Calculated properties

KNa2MgH5 [#71] by r²SCAN+D4 => orientationally averaged effective hole mass (harmonic average) 1.060 mₑ
ε-indium sulphide, +3% shear, axes [0001] and [1-100] by HSE06 => lowest zone-centre optic mode frequency (negative when imaginary) 62.93 cm⁻¹
GeSeTe [C2/m] by r²SCAN+rVV10 => mass per unit volume 5.979 g/cc, average nearest-neighbor distance 2.609 Å, lattice parameter a 13.19 Å, unit-cell parameter b 3.654 Å, length of lattice vector c 6.992 Å, interaxial angle β in the conventional cell 113.0 deg; vs observed: GeSeTe (α): density 5.6 g/cm³
CaCu4As2 [#166], +2.25% shear, axes [0001] and [1-100] by PET-OMAD-S (machine-learned potential) => lowest zone-centre optic mode frequency (negative when imaginary) 61.79 cm⁻¹